First-principles data

compound; space group; functional; volume [Å³/atom]
Ag3FrS2; #12; PBEsol; 31.0